Calculated properties

rev-vdW-DF2 gives tetragonal CuH4WNTe4 (I-4) a calculated direct gap E_g,dir of 0.850 eV.

SCAN0 predicts that monoclinic CH4N2Se (P21/c) (lattice parameters set to CH4N2S values) has a calculated direct gap E_g,dir of 5.787 eV.

rev-vdW-DF2 predicts that trigonal W2SSe3 (P3m1) has a calculated direct gap E_g,dir of 1.264 eV.

r2SCAN+rVV10 gives Ca2Li2STeF2 (P4mm) a calculated direct gap E_g,dir of 2.675 eV.

revTPSS gives monoclinic MgBeCd4S6 (Cm) a calculated direct gap E_g,dir of 2.011 eV.

SG4 predicts that tetragonal Ba2Pb4HfO8 (I4/mmm) (at p = 6 GPa) has a calculated direct gap E_g,dir of 0.945 eV.

rVV10 predicts that trigonal Pb3Zn3SeTe5 (P3m1) (remark: doubtful: the gap is so narrow that the bands may be crossed or inverted) has a calculated direct gap E_g,dir of 0.306 eV.

DFT (r2SCAN) predicts that hexagonal CaZnOS (P63mc) has a calculated direct gap E_g,dir of 3.403 eV. In the lab, it shows a band gap of 3.7 eV (hexagonal).

B1WC gives monoclinic Sn2ZnO2Cl2 (C2/m) a calculated direct gap E_g,dir of 3.340 eV.

DFT (LDA) gives monoclinic C4H4N8O2 (P21/c) (at p = 1.5 GPa) a calculated direct gap E_g,dir of 2.198 eV.

SCAN predicts that B2 SrO has a calculated direct gap E_g,dir of 3.387 eV. In experiments on SrO (phase not stated), the smallest direct gap is 5.79 eV (2 K, at X).

HSE06+D3 predicts that triclinic C27H20OS2 (P-1) has a calculated direct gap E_g,dir of 2.554 eV and a hole eff. mass (directional harmonic avg.) of 5.285 m_e.

hybrid DFT (HSE06) gives rhombohedral SbP3 (R3) a calculated direct gap E_g,dir of 1.461 eV and a median energy of optical excitations of 3.163 eV.

DFT-PBEsol predicts that monoclinic BaAuN (C2/c) (remark: doubtful: the gap is so narrow that the bands may be crossed or inverted) has a calculated direct gap E_g,dir of 0.081 eV.

HSE06+D3 gives rhombohedral As2SSe2 (R-3m) (+2.4% strain along [11-20], no Poisson relaxation) a calculated direct gap E_g,dir of 0.910 eV, a hole eff. mass (directional harmonic avg.) of 0.399 m_e, an E_strain of 4.714 meV per atom and a σ (uniaxial, tension positive) of 2.917 GPa.

hybrid DFT (HSE06) predicts that Be2SnPbAs4 (I-4) has a calculated direct gap E_g,dir of 0.870 eV.

AM05 gives tetragonal Na2AlH5 (P4/mmm) a calculated direct gap E_g,dir of 2.052 eV.

hybrid DFT (HSE06) predicts that NaLiMgZrSe4 (P2/m) (-1.5% uniaxial strain along [100], other dimensions held) has a calculated direct gap E_g,dir of 1.260 eV, a hole eff. mass (directional harmonic avg.) of 0.449 m_e, an E_strain of 1.516 meV per atom and a σ (uniaxial, tension positive) of -1.455 GPa.

hybrid DFT (HSE06) gives cubic CaO (Pm-3m) a calculated direct gap E_g,dir of 4.824 eV and a hole eff. mass (directional harmonic avg.) of 0.724 m_e. Experimentally, CaO (NaCl type, Fm-3m) has a smallest direct gap of 6.88 eV (single crystal, 2 K, direct gap at X point).

r2SCAN0 predicts that Y6ScBN8 (P2/m) has a calculated direct gap E_g,dir of 2.279 eV.

rMGGAC gives monoclinic LiAs3O8 (C2/m) (+3% (001) biaxial strain) a calculated direct gap E_g,dir of 1.898 eV.

DFT (r2SCAN) gives AgCNSe (Pnnm) (-2.4% biaxial strain in the (010) plane) a calculated direct gap E_g,dir of 2.362 eV.

DFT (LDA) gives tetragonal B7NP6 (I-4m2) a calculated direct gap E_g,dir of 0.568 eV.

TM gives high-temperature BaSiO3 (-2.4% (100) biaxial strain) a calculated direct gap E_g,dir of 4.827 eV.

DFT (r2SCAN) gives orthorhombic BaCaTi2O6 (Amm2) (+3% (010) biaxial strain) a calculated direct gap E_g,dir of 2.889 eV.

hybrid DFT (HSE06) gives a free-standing 2D crystal of ZrSnSSe3 (uniaxial strain of +1% in the sheet plane, transverse to the shortest primitive vector) a calculated direct gap E_g,dir of 1.364 eV.

HSE12s predicts that monoclinic C6H8N2O2 (P21/c) (at p = 2 GPa) has a calculated direct gap E_g,dir of 3.271 eV.

GW (G₀W₀@r2SCAN) gives trirutile-type Li2TiF6 a calculated direct gap E_g,dir of 8.769 eV.

hybrid DFT (HSE06) gives Ir2Sn2SeS (Pc) a calculated direct gap E_g,dir of 1.408 eV.

TASK gives triclinic C5H13N3O3 (P-1) (-1% (001) biaxial strain) a calculated direct gap E_g,dir of 4.642 eV.

hybrid DFT (HSE06) predicts that triclinic Mg3CdTi4N8 (P1) has a calculated direct gap E_g,dir of 3.697 eV.

HSE06+D3(BJ) predicts that trigonal HfTi2S4Se2 (P-3m1) has a calculated direct gap E_g,dir of 0.832 eV.